fluorinated α-Al$_{2}$O$_{3}$(0001), θ(F) = 10.2 nm⁻², reaction Al* + 3 F* + H2(g) → Al vacancy + AlHF2(g) + HF(g) at a top Al atom (originally bonded to 3 F and 3 O), restructured surface, 1.37 nm² supercell / RPBE//r2SCAN+rVV10 (remark: r2SCAN+rVV10 missed its lab check on which materials etch; the starting site has a lower form; the surface has many rebuilt forms, and lower ones may exist) / overall reaction energy per atom removed 4.27 eV
β-ZrF$_{4}$(100) with one added ZrF$_{4}$ unit, reaction Zr* + 4 F* + 2 Zn(C2H5)2(g) → ZrF2(C2H5)2(g) + 2 ZnF(C2H5)(g) at the added Zr atom (originally bonded to 6 F), lateral cell area of 1.54 nm² / rev-vdW-DF2//r2SCAN+rVV10 (remark: r2SCAN+rVV10 missed its lab check on which materials etch) / overall reaction energy per atom removed 3.70 eV